Computed values

1. C8H20BNaO4 (P21212): r²SCAN+rVV10 mean atoms-in-molecules (AIM) charge on Na 0.90 e, mean atoms-in-molecules (AIM) charge on H 0.00 e, mean atoms-in-molecules (AIM) charge on B 2.43 e, mean atoms-in-molecules (AIM) charge on C 0.27 e, mean atoms-in-molecules (AIM) charge on O -1.39 e
2. SrNb6O16 (Amm2): DFT (r2SCAN) mean atoms-in-molecules (AIM) charge on Sr 1.66 e, mean atoms-in-molecules (AIM) charge on Nb 2.91 e, mean atoms-in-molecules (AIM) charge on O -1.20 e
3. Ba(VO)2(PO4)2 (P2_1/c, #14): r²SCAN+U mean atoms-in-molecules (AIM) charge on Ba 1.72 e, mean atoms-in-molecules (AIM) charge on V 2.19 e, mean atoms-in-molecules (AIM) charge on P 3.88 e, mean atoms-in-molecules (AIM) charge on O -1.39 e
4. SrFeBP2O8(OH)2 (C2/c): r²SCAN+U mean atoms-in-molecules (AIM) charge on Sr 1.71 e, mean atoms-in-molecules (AIM) charge on Fe 2.05 e, mean atoms-in-molecules (AIM) charge on H 0.65 e, mean atoms-in-molecules (AIM) charge on B 2.45 e, mean atoms-in-molecules (AIM) charge on P 3.88 e, mean atoms-in-molecules (AIM) charge on O -1.53 e